Calculated properties

## VWMoSi<sub>6</sub> [Fmm2, No. 42], neutral v<sub>Si</sub> defect (next to 1 Mo, 5 Si, 3 V and 1 W), 27-atom supercell, elemental reference states
DFT-PBE results
defect formation energy: 3.0 eV

## CdO [F-43m, No. 216], neutral V<sub>Cd</sub> defect, 32-atom supercell
LAK results
total spin moment per cell: 2 μB
largest local spin magnetic moment μ<sub>spin</sub>: 0.302 μB